With r2SCAN meta-GGA, we obtain for a PtCaSi(0 0 1) slab (space group Pnma) (Ca-terminated, with Pt beneath) a mean tensile surface stress (τ11 + τ22)/2 of 2.0 N/m.
With r2SCAN+rVV10, we obtain for an In2Ba3P4(1 1 0) slab (space group C2/c) (InP-terminated, with Ba beneath) a mean tensile surface stress (τ11 + τ22)/2 of 0.8 N/m.
Calculations on a La5Ge2C2(1 0 0) slab (space group Pbam) (La-terminated, with La and GeC beneath) with r2SCAN meta-GGA yield a mean tensile surface stress (τ11 + τ22)/2 of 1.5 N/m.
With r2SCAN meta-GGA, we obtain for a ZnRh4Sc3(0001) slab (space group R-3m) (terminated by a half-occupied layer of Zn, with Rh beneath) a mean tensile surface stress (τ11 + τ22)/2 of 0.6 N/m.
With r2SCAN meta-GGA, we obtain for a PdSe(1 0 0) slab (space group P4_2/m) (terminated by a half-occupied layer of Pd, with 2 Se beneath) a mean tensile surface stress (τ11 + τ22)/2 of 0.4 N/m.
Calculations on a ZrHf2N4(0 0 1) slab (space group Cmcm) (terminated by a half-occupied layer of ZrN, with N beneath) with r2SCAN meta-GGA yield a mean tensile surface stress (τ11 + τ22)/2 of -3.8 N/m.
Calculations on a MoW5(0 2 1) slab (space group Cmmm) (terminated by a half-occupied layer of Mo, with W beneath) with r2SCAN meta-GGA yield a mean tensile surface stress (τ11 + τ22)/2 of 3.4 N/m.
Calculations on a SnRb2As2(1 3 0) slab (space group Ibam) (Rb-terminated, with a half-occupied layer of As and As beneath) with r2SCAN+rVV10 yield a mean tensile surface stress (τ11 + τ22)/2 of 0.2 N/m.
Calculations on an IrIn8O8(3 3 1) slab (space group Fm-3m) (O-terminated, with a half-occupied layer of In, O, 2 O, a half-occupied layer of In and Ir beneath) with r2SCAN meta-GGA yield a mean tensile surface stress (τ11 + τ22)/2 of 0.8 N/m.
With r2SCAN meta-GGA, we obtain for the (11-20) surface of Fe3Al13 (space group R3c) (ending in half a plane of Al over 2 Al) a mean tensile surface stress (τ11 + τ22)/2 of 3.1 N/m.
With r2SCAN meta-GGA, we obtain for the (100) surface of HfPdSb (space group Pnma) (ending in Hf over Pd) a mean tensile surface stress (τ11 + τ22)/2 of -1.9 N/m.
Calculations on the (113) surface of La2MgIn8 (space group P4/mmm) (ending in 2 In over LaIn) with r2SCAN meta-GGA yield a mean tensile surface stress (τ11 + τ22)/2 of 1.1 N/m.
Calculations on a chi-Fe5C2(3 1 0) slab (C-terminated, with Fe beneath) with r2SCAN meta-GGA yield a mean tensile surface stress (τ11 + τ22)/2 of 2.4 N/m.
With r2SCAN meta-GGA, we obtain for a Ti3CN2(0 1 0) slab (space group Immm) (Ti3CN2-terminated, with Ti3CN2 beneath) a mean tensile surface stress (τ11 + τ22)/2 of 4.0 N/m.
Calculations on an In6IrSr(0 0 1) slab (space group Pmma) (terminated by a half-occupied layer of In, with In beneath) with r2SCAN meta-GGA yield a mean tensile surface stress (τ11 + τ22)/2 of 0.7 N/m.
Calculations on a Sr5BaTe6(1 3 1) slab (space group C2/m) (Sr5BaTe6-terminated, with Sr5BaTe6 beneath) with r2SCAN+rVV10 yield a mean tensile surface stress (τ11 + τ22)/2 of 0.6 N/m.
Calculations on a NbS4(1 1 -1) slab (space group C2/c) (terminated by 3 S, with S beneath) with r2SCAN+rVV10 yield a mean tensile surface stress (τ11 + τ22)/2 of 0.0 N/m.
Calculations on an IrAlO4(1 1 0) slab (space group Cmmm) (terminated by a half-occupied layer of Al, with O beneath) with r2SCAN meta-GGA yield a mean tensile surface stress (τ11 + τ22)/2 of -5.5 N/m.
With r2SCAN meta-GGA, we obtain for a Ga3InPd4La2(1 1 2) slab (space group P-4m2) (Ga-terminated, with Pd beneath) a mean tensile surface stress (τ11 + τ22)/2 of 0.8 N/m.
With r2SCAN meta-GGA, we obtain for a Sn2ZnPtBa(1 1 2) slab (space group P4/nmm) (Pt-terminated, with Sn beneath) a mean tensile surface stress (τ11 + τ22)/2 of 0.4 N/m.
Calculations on the (111) surface of B2 ZrRu (space group Pm-3m) (ending in half a plane of Ru over Zr) with r2SCAN meta-GGA yield a mean tensile surface stress (τ11 + τ22)/2 of 2.6 N/m.
Calculations on a PbAgPr(10-10) slab (space group P6_3mc) (AgPb-terminated, with 2 Pr beneath) with r2SCAN meta-GGA yield a mean tensile surface stress (τ11 + τ22)/2 of 0.8 N/m.
Calculations on an Ag5Y4Ca(0 0 1) slab (space group P4/mmm) (terminated by a half-occupied layer of Ca, with Ag beneath) with r2SCAN meta-GGA yield a mean tensile surface stress (τ11 + τ22)/2 of 0.5 N/m.
With r2SCAN meta-GGA, we obtain for the (010) surface of Ba3Ag (space group Cmcm) (ending in Ba over 2 Ba) a mean tensile surface stress (τ11 + τ22)/2 of 0.1 N/m.
With r2SCAN meta-GGA, we obtain for a NbSiAs(0 0 1) slab (space group P4/nmm) (As-terminated, with Nb beneath) a mean tensile surface stress (τ11 + τ22)/2 of 1.9 N/m.
Calculations on an AgYS2(1 0 0) slab (space group Pnma) (S-terminated, with Y beneath) with r2SCAN meta-GGA yield a mean tensile surface stress (τ11 + τ22)/2 of 0.2 N/m.
Calculations on an AgNa2As(1 0 0) slab (space group Cmcm) (Na-terminated, with AgAs beneath) with r2SCAN meta-GGA yield a mean tensile surface stress (τ11 + τ22)/2 of 0.5 N/m.
With r2SCAN meta-GGA, we obtain for a RhNiAg2F8(0 0 1) slab (space group P2/m) (terminated by a half-occupied layer of Ag, with 2 F beneath) a mean tensile surface stress (τ11 + τ22)/2 of -0.1 N/m.
Calculations on a ZrBiBa2O6(0 2 1) slab (space group P-1) (O-terminated, with O beneath) with r2SCAN meta-GGA yield a mean tensile surface stress (τ11 + τ22)/2 of 0.9 N/m.
Calculations on the (10-10) surface of Pd2Si (space group P-62m) (ending in Pd over Si) with r2SCAN meta-GGA yield a mean tensile surface stress (τ11 + τ22)/2 of 0.8 N/m.
Calculations on the (100) surface of L12 LaSn3 (space group Pm-3m) (ending in half a plane of Sn over LaSn) with r2SCAN meta-GGA yield a mean tensile surface stress (τ11 + τ22)/2 of 1.5 N/m.
With r2SCAN meta-GGA, we obtain for the (010) surface of Ca2Zn3Si (space group Fmmm) (ending in half a plane of CaZn2 over CaZnSi) a mean tensile surface stress (τ11 + τ22)/2 of 0.7 N/m.